Calculated properties

| formula | case | functional | remark | lower limit of log10 of the uptake-rate ratio Ru(0001)/SiOCH at 150 °C | lower limit of log10 of the uptake-rate ratio Ru(0001)/SiOCH at 250 °C | lower limit of log10 of the uptake-rate ratio Ru(0001)/SiOCH at 350 °C | upper limit of log10 of the uptake rate on Ru(0001) over that on SiOCH at 150 °C | upper limit of log10 of the uptake rate on Ru(0001) over that on SiOCH at 250 °C | upper limit of log10 of the uptake rate on Ru(0001) over that on SiOCH at 350 °C |
|---|---|---|---|---|---|---|---|---|---|
| pristine Ru(0001) against a methylated amorphous SiO2 model of SiOCH bearing 2.8 Si-CH3 and 1.4 OH groups per nm² | initial uptake of (1-ethyl-1,4-cyclohexadiene)(ethylbenzene)ruthenium after the inhibitor bis(dimethylamino)dimethylsilane (100 Pa; a layer with a one-molecule gap in each cell wherever it stays, which leaves SiOCH with none), partial pressure of the precursor: 10 Pa | transition-state theory on r²SCAN+rVV10 (no better than guessing on published processes) | this method missed its lab check on sticking probabilities; first steps on ideal surfaces, not a film's selectivity; one patch of a glass that a learned potential made; the limits are for a further step that takes 1 s or no time; the slab may have a lower form; this approach missed its lab check on selectivity; uptake on Ru(0001) is rough; uptake on SiOCH may be too low | 11.9 | 8.8 | 5.5 | 14.0 | 15.0 | 14.9 |